Calculated properties

monoclinic HfO$_{2}$ (P2$_{1}$/c), Ti-O pair (Ti$_{Hf}$–O$_{i}$), charge +1, spin 1/2, about C1 symmetry, nucleus: Hf with 8 O at 2.08 to 2.35 Å, 2.17 Å from the atom with the most spin by r²SCAN on HSE06 geometries (remark: the isotropic part lacks core polarization) → isotropic hyperfine coupling constant of ¹⁷⁷Hf -15.4 MHz, ¹⁷⁷Hf dipolar HFC A$_{dip}$ (A∥ = A$_{iso}$ + 2A_dip) -0.40 MHz
HfZrO$_{4}$ (Pc), La-Si pair (La$_{Zr}$–Si$_{Hf}$), polar orthorhombic phase, Hf and Zr in alternate (001) planes, charge 0, spin 1/2, about C1 symmetry, nucleus: Hf with 7 O at 1.99 to 2.25 Å, 1.99 Å from the atom with the most spin by DFT-HSE06 (remark: a lower, rearranged state exists; the isotropic part lacks core polarization) → isotropic hyperfine coupling constant of ¹⁷⁷Hf -23.4 MHz, ¹⁷⁷Hf dipolar HFC A$_{dip}$ (A∥ = A$_{iso}$ + 2A_dip) -0.68 MHz
HfSiO4 (I41/amd), La on Hf's site next to a vacancy of O, charge -2, spin 1/2, about Cs symmetry, nucleus: Hf with 8 O at 2.09 to 2.35 Å, 3.54 Å from the atom with the most spin by DFT-HSE06 (remark: hardly checked against measurements for such a metal; the orbital term is left out, and may be large; the isotropic part lacks core polarization) → isotropic hyperfine coupling constant of ¹⁷⁷Hf 10.6 MHz, ¹⁷⁷Hf dipolar HFC A$_{dip}$ (A∥ = A$_{iso}$ + 2A_dip) -0.35 MHz